DFT results

MS2 run on orthorhombic NiIrSi2 in Pmm2 (remark: doubtful: it includes the strain energy of another functional's geometry) finished: energy of formation = -0.3 eV per atom
GGA-PBEsol run on AlZr2C MAX phase in P63/mmc, B substitutional on C (B_C), 1-in-8 replacement finished: substitution energy = 1.4 eV
PBE+D3 run on orthorhombic Sb2SSeI2 in Pmn21, neutral Li at an interstitial site (Li_i), 24-atom simulation cell, with respect to the elemental phases finished: defect formation energy = -0.9 eV
GGA-PBEsol run on triclinic Sn2Hf2SeS7 in P1 finished: energy of mixing from HfSnS4 and HfSnSe4 in the Pc structure = 8.954 meV/atom
PET-OMat-S+D3(BJ) (machine-learned potential) run on monoclinic AlInSb2 in Cm finished: volume = 32 Å³ per atom
mBJ run on CuPt-ordered InGaP2 in R3m, Pb substituting for In, 1 in 7 finished: net spin moment of the cell = 1 μB, largest spin moment on one atom = 0.167 μB
MACE-MPA-0 (machine-learned potential) run on Hg3Zn2SeTe4 in R3m finished: elastic constant C44 = 13.60 GPa
r2SCAN+rVV10 run on MoIr in R-3m, (10-10) surface, 6.3 Å film (remark: doubtful: it includes the strain energy of another functional's geometry) finished: surface energy = 3.3 J/m²